Experimentally, WOBr3 (phase not stated) has a formation enthalpy of -527 kJ/mol (single crystal). We ran MS-PBEl on tungsten(V) oxytribromide (C2/m, no. 12) (remark: doubtful: it includes the strain energy of another functional's geometry) and found that its ΔEf is -0.80 eV atom⁻¹.
We ran LDA on Sn4SSe2Te (R3m) and found that its ΔEf is -0.36 eV atom⁻¹.
We ran PET-OMAD-S (machine-learned potential) on Ti3Pt4Bi4 (I-42m, no. 121) (+2% biaxial strain in the (100) plane) and found that its strain energy is 6.459 meV atom⁻¹ and its average in-plane stress (tensile positive) is 2.290 GPa.
When Cr5Fe3 (Cmmm, no. 65) is calculated with MACE-MPA-0 (machine-learned potential), the cell volume per atom is 11.6 Å^3/atom.
When Sr2Sc2O5 (P4/mmm) is calculated with MS2 (remark: doubtful), the directionally averaged hole effective mass (harmonic mean) is 1.170 mₑ.
When BiFeO3 (P4mm) (-1.2% uniaxial strain along [110]) is calculated with rev-vdW-DF2, the calculated band gap is 0.37 eV.
We ran HSE06 on GeSeS (P4/mbm, no. 127) and found that its ΔEf is 0.07 eV atom⁻¹.
We ran PBEsol+DMFT on Co2PtAl3 (P4/mmm, no. 123) and found that its calculated band gap is 0.00 eV.
Experiment gives unstrained NiO (Fm-3m) an ordered moment of 2 μB (for Ni, bulk). We ran revTPSS on cubic nickel monoxide (+1.6% biaxial strain in the (001) plane) (remark: not the ground state) and found that its electronic density of states near the Fermi level (within about 0.2 eV) is 0.186 states/eV per atom, its ⟨vF⟩ is 2.293 10⁵ m/s, its degree of spin polarisation around EF is 29.02 %, its maximum spin magnetic moment on a single atom is 1.634 μ_B, its strain energy is 5.228 meV atom⁻¹ and its average in-plane stress (tensile positive) is 5.934 GPa.
We ran HSE06+D3 on C2Cl4N3P (Cmcm) (-1.5% biaxial strain in the (010) plane) and found that its longest C–X distance (X = first-shell neighbor) is 1.331 Å and its (010) out-of-plane strain is 0.955 %.
We ran mTASK on HgZn6S7 (R3m, no. 160) and found that its me* is 0.34 mₑ.
We ran rev-vdW-DF2 on Hf2Zr2NbS10 (P3m1, no. 156) (at 1 GPa) and found that its electronic density of states near the Fermi level (within about 0.4 eV) is 0.215 states/eV per atom.
When Ti6InSn (Pmm2, no. 25) is calculated with LDA, the electronic density of states near the Fermi level (within about 0.2 eV) is 1.054 states/eV per atom.
We ran MACE-MPA-0 (machine-learned potential) on Pt6Mn5Ru (C2/m, no. 12) (remark: not the ground state) and found that its ΔEf is -0.24 eV atom⁻¹.
When InSnBi (I4mm, no. 107) is calculated with PBEsol (remark: without LO-TO splitting), the highest Γ-point phonon frequency is 100 cm⁻¹.
We ran MS1 on Ge4S2SeTe (R3m, no. 160) (R3m order with 10% unlike pairs) (remark: doubtful: it includes the strain energy of another functional's geometry) and found that its ΔEf is -0.09 eV atom⁻¹.